gaseous Al(N(CH3)2)2(CH3), 10 Pa in 100 Pa N2
functional: unimolecular rate theory on r2SCAN-D4//PBE0-D3(BJ)
remark: the same calculation in ωB97M-V missed its lab check on main-group rates
log10 of the total first-order rate constant for one-step unimolecular decomposition, in s⁻¹, at 100 °C: -9.5
log10 of the total first-order rate constant for one-step unimolecular decomposition, in s⁻¹, at 200 °C: -4.8
log10 of the total first-order rate constant for one-step unimolecular decomposition, in s⁻¹, at 300 °C: -1.6
log10 of the total first-order rate constant for one-step unimolecular decomposition, in s⁻¹, at 400 °C: 0.6
T_dec (total one-step unimolecular decomposition rate = 0.01 s⁻¹): 285 °C

cubic RuSi (Pm-3m, cubic), F-on-Ru substitution
functional: r2SCAN
remark: not checked against measurements
E_f − E_f,min for F sites, Ru-rich limit bounded by zero native defect formation energy: 0.64 eV
E_f − E_f,min for F sites, Si-rich limit bounded by zero native defect formation energy: 0.00 eV
ΔE_f relative to the most stable F site (midpoint chemical potentials): 0.00 eV